Calculated properties

Si, substitutional Al impurity next to a Ni interstitial, minimum-energy configuration at every charge state
functional: HSE06
trace of the relaxation volume tensor for q = -1, E_F at the VBM: 9.4 Å³
Ω_rel for q = -1 with E_F at the conduction-band minimum: 12.2 Å³
minimum dE_f/dε over defect orientations for biaxial tensile strain in the (001) plane, q = -1, E_F at the VBM: -76 meV/%
maximum dE_f/dε over defect orientations for biaxial tensile strain in the (001) plane, q = -1, E_F at the VBM: -64 meV/%
lowest slope of formation energy vs. tensile strain among defect orientations, uniaxial stress along [110], charge -1, Fermi level at the valence band maximum: -45 meV/%
maximum strain derivative of the defect formation energy over orientations, uniaxial tension along [110], charge state -1, Fermi level at the VBM: -15 meV/%